Computed values

When a surface Zr atom (bonded to 8 O; 1.9 Å below the adsorbate-free surface's top heavy atom) beside intact adsorbed HCOOH on hydroxylated m-ZrO₂(-111) at a bridging OH coverage of 4.5 nm⁻² (0.75 nm⁻² coverage) is calculated with r2SCAN ΔSCF on r2SCAN+rVV10 geometries (remark: its lab check passed, but had no case like this; at best metastable, as a reacted form is lower; a bond of the surface opens; less sure for a transition metal in a compound), the core-level Zr 3d5/2 binding-energy shift (relative to the substrate's own line) is 0.20 eV, the initial-state part of the Zr 3d5/2 shift (relative to the substrate's own line) is 0.15 eV and the final-state (screening) part of the Zr 3d5/2 shift (relative to the substrate's own line) is 0.05 eV.